DFT results

distorted cubic TaN(100) without adsorbates, surface Ta atom (bonded to 5 N, and to N of the adsorbate; 0.5 Å below the adsorbate-free surface's top heavy atom) beside reacted SiMe3(NMe2) (split into C3H9Si (on N) and C2H6N (on Ta)), at a coverage of 0.65/nm²
functional: r2SCAN ΔSCF on r2SCAN+rVV10 geometries
remark: its lab check passed, but had no case like this; the thin slab distorts; the surface is metastable, as it has a lower form; the slab is probably too thin, so it may be 0.4 eV off; its calibration, in a metal, may not carry over; other products may be lower
core-level Ta 4f7/2 binding energy (from the Fermi level, calibrated to one measured line): 23.88 eV

clean Ta(110) surface, surface Ta atom (bonded to 10 Ta, and to O of the adsorbate; 0.1 Å above the adsorbate-free surface's top heavy atom; one of 2 alike) beside intact adsorbed MeOH, at a coverage of 0.81/nm²
functional: RPBE ΔSCF on r2SCAN+rVV10 geometries
remark: at best metastable, as a reacted form is lower
core-level Ta 4f7/2 binding energy (from the Fermi level, calibrated to one measured line): 22.06 eV
core-level Ta 4f7/2 binding-energy shift (relative to the substrate's own line): 0.49 eV

dried non-crystalline SiO2 with strained, surface-exposed Si and free OH at an areal density of 1.4 nm⁻², Ta atom (bonded to 5 Cl, and to O of the surface) of intact adsorbed TaCl5, at a coverage of 0.69/nm²
functional: PBEsol ΔSCF on r2SCAN+rVV10 geometries
remark: its lab check passed, but had no case like this; one small patch, and a learned potential made the glass; the surface is metastable, as it has a lower form; its calibration, in a metal, may not carry over; at best metastable, as a reacted form is lower; a bond of the surface opens; less sure for a transition metal in a compound
core-level Ta 4f7/2 binding energy (from the vacuum level of the adsorbate-free surface, calibrated to one measured line): 30.90 eV

Ru(0001)-(2×2) with 0.25 ML of O in hcp sites, Ta atom (bonded to 5 F, and to O of the surface) of intact adsorbed TaF5, at a coverage of 0.99/nm²
functional: PBEsol ΔSCF on r2SCAN+rVV10 geometries
remark: its lab check passed, but had no case like this; its calibration, in a metal, may not carry over; less sure for a transition metal in a compound
core-level Ta 4f7/2 binding energy (from the Fermi level, calibrated to one measured line): 26.03 eV